Simulation summary

formula, symmetry, theory, remark, heat of formation [eV/atom], lab value
MnRhAs, P-62m, WC, doubtful: it includes the strain energy of another functional's geometry, -0.26, -
Al2GaBiSb4, "P-4m2, #115", r2SCAN, -, -0.07, -
Ag3Cu3Sn2, Pmm2, vdW-DF-C09, -, 0.06, -
InAgCo2As7, "P2_1/m, #11", PBE, -, 0.05, -
TaHf2C3, "P-3m1, #164", PBEsol, -, -0.95, -
HfAl2BaO6, "R32, #155", optB86b-vdW, doubtful: it includes the strain energy of another functional's geometry, -3.13, -
InAlO3, "R3c, #161", LDA, doubtful: it includes the strain energy of another functional's geometry, -2.60, -
Ru3VZr2Si3, "Amm2, #38", PET-OMat-S (machine-learned potential), -, -0.77, -
ordered Hf0.25Ti0.75O2, "Immm, #71", PW91, doubtful: it includes the strain energy of another functional's geometry, -3.22, -
Ca2RbCsCl6, "P4/mmm, #123", PET-OMat-S (machine-learned potential), -, -2.44, -
rhombohedral LaAlO3, R-3c, vdW-DF-cx, -, -3.56, "formation enthalpy = -3.7345 eV/atom (perovskite, 298 K)"
In3GaSe4, I-42m, PBEsol, -, -0.44, -
Co12EuTmAs7, "P-6, #174", PBE+U, -, -0.41, -
ordered Sn0.0625Si0.25Ge0.6875, "Pm, #6", MACE-MPA-0 (machine-learned potential), -, 0.03, -
NaCdO2, "P4/mmm, #123", LDA, doubtful: it includes the strain energy of another functional's geometry, -1.11, -
AlInSc2N4, "R-3m, #166", r2SCAN, doubtful: it includes the strain energy of another functional's geometry, -1.36, -